Crystal, Space group, Case, Functional, Remark, Shortest C–N bond length at the defect [Å]
β-Si3N4, P6_3/m, "magnesium incorporated on the silicon sublattice adjacent to carbon incorporated on the silicon sublattice, defect charge -1, C1 point symmetry", PBEsol at r2SCAN's lattice, further local modes may be missing, 1.321